Calculated properties

Q: What does DFT (PBEsol) give for Sb₅Ga₃N₄As₄ [R3m]?
A: The average DOS within approximately ±0.4 eV of the Fermi level is 0.261 states/eV per atom.

Task: estimate the HSE06 hybrid DFT result for FeCu₁₂In₃ [P4/mmm] (constrained to the FePt₁₂In₃ lattice).
Answer: average DOS within approximately ±0.4 eV of the Fermi level 0.294 states/eV per atom, electron spin polarization in an energy window around E_F -7.30 % and maximum atom-resolved spin moment 3.212 Bohr magnetons

Q: What does DFT-LDA give for Ta3WAs4 [P-1]?
A: The average DOS within approximately ±0.4 eV of the Fermi level is 0.409 states/eV per atom.

Task: estimate the r2SCAN meta-GGA result for Mn₁₄CrCo [P4/mmm].
Answer: average DOS within approximately ±0.4 eV of the Fermi level 1.331 states/eV per atom

Task: estimate the DFT-LDA result for NbAuGa [P-6m2].
Answer: average DOS within approximately ±0.4 eV of the Fermi level 0.621 states/eV per atom

Task: estimate the r2SCAN meta-GGA result for ZrNbGaC [P3m1] (ordered P3m1 structure with 33% unlike-atom pairs).
Answer: average DOS within approximately ±0.4 eV of the Fermi level 0.332 states/eV per atom and E − E(P-6m2 order, 33% unlike pairs) -1.742 meV atom⁻¹

Task: estimate the mBEEF result for WRe₂S₂Se₂Te₂ [P3m1].
Answer: average DOS within approximately ±0.4 eV of the Fermi level 0.526 states/eV per atom

Task: estimate the r2SCAN meta-GGA result for Ba₅Ga₅Sn [P-6m2] (+3.6% isotropic strain within the (0001) plane).
Answer: average DOS within approximately ±0.4 eV of the Fermi level 0.356 states/eV per atom and average in-plane stress (σ_xx + σ_yy)/2 (tensile > 0) 0.840 GPa